Computed values

- CsTe2O6 (Fd-3m), neutral N interstitial, 36-atom cell, from the pure elements: PET-OMat-S (machine-learned potential) E_f 2.68 eV